crystal	case	theory	remark	isotropic ⁹⁹Tc hyperfine coupling a [MHz]	axial ⁹⁹Tc hyperfine coupling b (A∥ = a + 2b) [MHz]
m-zirconium oxide	Tc on the Zr site, charge -3, spin 1, about C1 symmetry, nucleus: Tc with 4 O at 1.98 to 2.13 Å and 2 Zr at 2.71 to 2.75 Å, part of the defect and with the most spin	r²SCAN on HSE06 geometries	transition-metal guests' couplings missed their lab check; this charge is never the stable one; the ground state is unsure; the orbital term is left out, and may be large	-315	58.0
m-hafnium dioxide	Tc on the Hf site, charge -2, spin 1/2, about C1 symmetry, nucleus: Tc with 6 O at 2.07 to 2.33 Å, part of the defect and with the most spin	r²SCAN on HSE06 geometries	transition-metal guests' couplings missed their lab check; the orbital term is left out, and may be large	-429	68.5